First-principles data

Task: estimate the r2SCAN result for Ba2CoNZn (space group P4/mmm).
Answer: lattice constant a 5.795 Å and lattice constant c 3.523 Å

Task: estimate the PBEsol result for MgSe2 (space group C2/m).
Answer: lattice constant a 6.752 Å, lattice constant b 4.422 Å, lattice constant c 5.341 Å, density 4.168 g/cm³, mean distance to the nearest neighbour 2.507 Å and β of the conventional cell 114.4 °